formula; space group; system; theory; result
tetragonal Ta-Nb-Cr-Mn compound TaNbCrMn; P4mm; -; r²SCAN + spin-orbit coupling; "magnetic anisotropy constant K -0.049 MJ/m³; magnetocrystalline anisotropy energy -0.018 meV per magnetic atom"
triclinic RbZn2(HPO4)(PO4); P-1; at T = 300 K; r2SCAN; "median free path of the heat carriers 12 nm; median lifetime of heat-carrying phonons 5.7 ps"
Ag4AuZn; Amm2; -; r2SCAN; "EFG tensor eigenvalue V_zz for Au -6.20 ×10²¹ V/m²; asymmetry parameter of the electric field gradient at Au 0.05; magnitude of e²qQ/h at the Au site 82.0 MHz; highest ν_NQR(Au) 41.0 MHz"
orthorhombic Y4C2Sb; Cmcm; -; r2SCAN; "bare plasma frequency ω_pl 0.75 eV; rms Fermi velocity ⟨v_F²⟩^(1/2) 2.72 ×10⁵ m/s; λ × ρ_0 306 ×10⁻¹⁶ Ω m²; smallest principal plasma frequency 0.32 eV; ħω_p (max) 1.17 eV; ρλ product along the best axis 144 ×10⁻¹⁶ Ω m²"
orthorhombic K2P3 (potassium phosphide); Fmmm; conduction-band electrons; HSE06 + spin-orbit coupling; "thermopower at 600 K for a doping level of 1e+18 cm⁻³ -588 μV/K; thermopower at 600 K for a doping level of 1e+19 cm⁻³ -392 μV/K; thermopower at 600 K for a doping level of 1e+20 cm⁻³ -218 μV/K; thermopower at 600 K for a doping level of 1e+21 cm⁻³ -128 μV/K"
triclinic C12H14IN6O2S; P-1; -; r²SCAN+rVV10; net magnetic moment μ 0.00 μB per atom
NbNi3Pt4; I4/mmm; -; r2SCAN; "EFG tensor eigenvalue V_zz for Pt 8.53 ×10²¹ V/m²; asymmetry parameter of the electric field gradient at Pt 0.45"
rhombohedral Rb3MnSc3S8 (rubidium manganese scandium sulfide); R-3m; -; r²SCAN+rVV10 shifted to the HSE06 gap; threshold energy for direct absorption of 10 per micrometer 2.86 eV